Fe5 Ga3 (space group #65)
functional: r2SCAN meta-GGA
shear modulus: 51 GPa
Young's modulus: 138 GPa

rock salt ScSb
functional: r2SCAN+rVV10
bulk modulus: 73 GPa
measured: bulk modulus 58 GPa

Hf3IrPtCuInSnSb (space group P3m1), neutral Cu vacancy, Cu-rich
functional: r2SCAN meta-GGA
defect formation energy: 2.2 eV

Pd16 Sc6 Si7 (space group #225)
functional: r2SCAN meta-GGA
net moment: 0.0 μB per atom

Ca3 Hf1 P2 Se2 (space group #166)
functional: evGW0 from r2SCAN
least direct gap by evGW0: 1.84 eV

C4 Nb1 Ta1 Ti2 (space group #186)
functional: r2SCAN meta-GGA
shear modulus: 193 GPa
Young's modulus: 473 GPa

Ag8 Re1 Sb7 Te16 (space group #166)
functional: DFT-LDA
volume: 26 Å³ per atom

(10-13) Cu2 La1 Si1 surface (space group #194)
functional: r2SCAN meta-GGA
work function: 3.5 eV